Calculated properties

With PBE, we obtain for RhCo4Ni2 (R3m) a volume of 11.6 Å³/atom.